DFT results

BeZn2Te3, (100) film, about 8 Å thick ({110} on the underlying cubic axes), with O for the outermost Te; HISS; conduction band minimum below the vacuum level: 4.59 eV
TiSn2S2Se4 (C2/m), sheet, 1 layer; HSE06+D3; conduction band minimum below the vacuum level: 5.47 eV
Ga₄N₃P, (11-20) film, slab thickness of about 8 Å, indexed in the ordered cell, P atoms nearest the surface replaced with As; DFT-PBEsol; conduction band minimum below the vacuum level: 4.37 eV
CuF₃, sheet; hybrid DFT (HSE06); conduction band minimum below the vacuum level: 7.94 eV
KZrSe2F (P21/m), (010) surface, 7.7 Å film; hybrid DFT (HSE06); conduction band minimum below the vacuum level: 3.00 eV
SrAc2S2H4 (I4/mmm), (100) surface, 6.2 Å film; DFT (r2SCAN); conduction band minimum below the vacuum level: 2.57 eV
monoclinic Ti₂Sn₃S₄Se₆ (Cm, No. 8), sheet, 1-layer slab; HSE06+D3(BJ) (remark: doubtful); conduction band minimum below the vacuum level: 5.25 eV
trigonal Cd₅ZnSe₆ (P31m, No. 157), (101̄0) surface, film thickness 19.1 Å; hybrid DFT (HSE06); conduction band minimum below the vacuum level: 4.22 eV
BiSO3F (P21/m), (100) surface, 9.1 Å film; hybrid DFT (HSE06); conduction band minimum below the vacuum level: 2.63 eV
tetragonal ordered Rb₀.₈K₀.₂F (I4/m, No. 87), (110) surface, film thickness 12.4 Å; DFT (LDA); conduction band minimum below the vacuum level: 1.09 eV
monoclinic SrLaAgSe₃ (P2₁/m, No. 11), (100) surface, film thickness 15.3 Å; WC; conduction band minimum below the vacuum level: 3.63 eV
orthorhombic BeHgS₂ (Pmn2₁, No. 31), (010) surface, film thickness 15.3 Å; DFT-PBEsol; conduction band minimum below the vacuum level: 4.25 eV
double perovskite Ca₂ScSbO₆, (010) surface, film thickness 5.6 Å; DFT (r2SCAN); conduction band minimum below the vacuum level: 2.69 eV
tetragonal Sr₄PbSe₅ (I4/m, No. 87), (100) surface, film thickness 4.9 Å; HISS+SOC; conduction band minimum below the vacuum level: 3.42 eV
monoclinic Sn₂PtSe₆ (C2/m, No. 12), sheet, 1-layer slab; HISS+SOC (remark: doubtful: this k-mesh is coarse for a metal); conduction band minimum below the vacuum level: 4.54 eV
rhombohedral PbZnTe₂ (R3m, No. 160), sheet, 1-layer slab; sX-LDA (remark: doubtful); conduction band minimum below the vacuum level: 4.39 eV
BiSbTe₃, sheet; DFT-PBEsol; conduction band minimum below the vacuum level: 4.39 eV
rhombohedral GaTe (R3̄m, No. 166), sheet, 2-layer slab; HISS (remark: doubtful: this k-mesh is coarse for a metal); conduction band minimum below the vacuum level: 3.78 eV
tetragonal ScTiTaO₆ (P4₂nm, No. 102), (100) surface, film thickness 7.1 Å; DFT (r2SCAN); conduction band minimum below the vacuum level: 4.97 eV
NiO₂, N_O defect in a sheet, 1 in every 24 substituted; hybrid DFT (HSE06) (remark: doubtful); conduction band minimum below the vacuum level: 7.23 eV
tetragonal Na₂CdTiO₄ (I4̄, No. 82), (100) surface, film thickness 7.6 Å; DFT-PBEsol; conduction band minimum below the vacuum level: 3.56 eV
monoclinic Nb₂VSe₄ (C2/m, No. 12), (010) surface, film thickness 3.4 Å; hybrid DFT (HSE06) (remark: not the ground state; doubtful); conduction band minimum below the vacuum level: 4.11 eV
FrCrSe₂, (11-20) film, ~8 Å thick, indexed on the ordered crystal's axes; hybrid DFT (HSE06); conduction band minimum below the vacuum level: 2.55 eV
orthorhombic FrAuSe (Cmcm, No. 63), (100) surface, film thickness 7.3 Å; hybrid DFT (HSE06); conduction band minimum below the vacuum level: 2.18 eV